formula; symmetry; method; result
triclinic C₄H₁₂F₂Ga₂N₂O₈P₂; P-1; r2SCAN+rVV10; "number of 2p electrons per nitrogen atom in filled states 3.6; mean energy of the filled nitrogen 2p states measured from the valence band edge -6.87 eV; number of 1s electrons per hydrogen atom in filled states 0.6; mean energy of the filled hydrogen 1s states measured from the valence band edge -5.37 eV; number of 4s electrons per gallium atom in filled states 0.5; mean energy of the filled gallium 4s states measured from the valence band edge -6.85 eV"
triclinic InSe₃; P1; r2SCAN+rVV10; "average QTAIM atomic volume of In 20.9 Å^3; average QTAIM atomic volume of Se 31.0 Å^3"
LaAgMo2O8; P-3m1; r2SCAN meta-GGA; "number of 4d electrons per molybdenum atom in filled states 3.4; mean energy of the filled molybdenum 4d states measured from the valence band edge -4.17 eV; number of 2p electrons per oxygen atom in filled states 4.7; mean energy of the filled oxygen 2p states measured from the valence band edge -2.51 eV"
Sc2Fe3Cu; P63/mmc; r2SCAN meta-GGA; magnetic moment per atom 0.9 μ_B/atom